First-principles data

With DD-PBE0 on HSE06 geometries, we obtain for ruthenium incorporated on the titanium sublattice (Ru_{Ti}) in antiferrodistortive SrTiO3 (charge +2, spin 1, about C1 symmetry, nucleus: Ti with 6 O at 1.88 to 2.01 Å, 3.93 Å from the atom with the most spin) (remark: not checked against measurements; some of the distortion may be the host's own) an e²qQ/h of ⁴⁷Ti of 9.26 MHz. With HSE, we obtain for the titanium-zinc pair (Ti_{Al}–Zn_{Al}) in wurtzite AlN (space group #186) (charge +1, spin 1/2, about Cs symmetry, nucleus: Ti with 4 N at 1.89 to 1.93 Å, part of the defect, 4.95 Å from the atom with the most spin) (remark: not checked against measurements) an e²qQ/h of ⁴⁷Ti of 11.6 MHz and an EFG asymmetry parameter η of 0.35. With r²SCAN on HSE06 geometries, we obtain for the titanium-fluorine pair (Ti_{Si}–F_{i}) in 4H-SiC (4H polytype, charge 0, spin 1/2, on the quasi-cubic site of Si, about Cs symmetry, nucleus: Ti with 1 F at 1.87 Å, 4 C at 1.99 to 2.20 Å and 3 Si at 2.53 to 2.58 Å, part of the defect and with the most spin) (remark: not checked against measurements; this charge is never the stable one) an e²qQ/h of ⁴⁷Ti of -19.0 MHz. Calculations on Tc on Ti's site in rutile TiO2 (space group P42/mnm) (charge 0, spin 3/2, about D2h symmetry, nucleus: Ti with 6 O at 1.93 to 2.00 Å, 3.57 Å from the atom with the most spin, mean of 4 alike) with PBEsol on HSE06 geometries (remark: not checked against measurements) yield an e²qQ/h of ⁴⁷Ti of -16.5 MHz.